Simulation summary

Task: estimate the a mean-field microkinetic model on rev-vdW-DF2 (worse than guessing on published processes) result for thermal ALD of NiSi on Ni/Si-terminated NiSi(111) from Ni(dmap)2, then Si2Cl6, then H2 (doses: 10 Pa for 2 s then 100 Pa for 10 s then 100 Pa for 10 s, with 5 s purges, dmap: 1-dimethylamino-2-propoxide) (remark: this model missed its lab check; the precursor already loosens a ligand as it lands; the model has no sink for the precursor's carbon, so any that stays limits growth; saturation is unsure, as dense layers rebuild the surface; self-limited growth, off the film's composition; not yet steady).
Answer: net Ni growth per cycle (300 °C) 0.45 atoms/nm² and net Si growth per cycle (300 °C) 0.00 atoms/nm²

Task: estimate the a mean-field microkinetic model on r²SCAN+rVV10//rev-vdW-DF2 (worse than guessing on published processes) result for thermal ALD of NiSi2 on Si-terminated NiSi2(111) from NiCp2, then SiH2Cl2 (doses: 10 Pa for 2 s then 100 Pa for 10 s, with 5 s purges) (remark: this model missed its lab check; growth from the precursor alone may be false; the model has no sink for the precursor's carbon, so any that stays limits growth; some by-products' volatility is assumed; saturation is unsure, as dense layers rebuild the surface; no growth of NiSi2, with solid SiC favoured; that may be false, as this functional puts deposition too far uphill).
Answer: net Ni growth per cycle (200 °C) 0.00 atoms/nm², net Si growth per cycle (200 °C) 0.00 atoms/nm², net Ni growth per cycle (300 °C) 0.00 atoms/nm² and net Si growth per cycle (300 °C) 0.00 atoms/nm²

Q: What does a mean-field microkinetic model on r²SCAN+rVV10//rev-vdW-DF2 (worse than guessing on published processes) give for thermal ALD of Ni2Si on Ni-terminated δ-Ni2Si(100) (axes b < a < c) from NiCp(NO), then SiH2Cl2 (doses: 10 Pa for 2 s then 100 Pa for 10 s, with 5 s purges) (remark: this model missed its lab check; the precursor already loosens a ligand as it lands; the model has no sink for the precursor's carbon, so any that stays limits growth; some by-products' volatility is assumed; self-limited growth, off the film's composition, with solid Si3N4 favoured)?
A: The net Ni growth per cycle (100 °C) is 3.4 atoms/nm² and the net Si growth per cycle (100 °C) is 6.0 atoms/nm².